DFT results

Co3Fe2Ni4 [C2/m, monoclinic]
functional: SevenNet-l3i5 (machine-learned potential)
remark: doubtful: it relaxed to a cell whose proportions differ from the given one's by over 8%
Hill shear modulus: 76.77 GPa
E_Hill: 199.6 GPa
Poisson's ratio νH in the Hill approximation: 0.300
polycrystalline P-wave velocity: 5.479 km s⁻¹
transverse elastic wave velocity in the polycrystal: 2.931 km s⁻¹
θD from the mean sound velocity: 440.9 K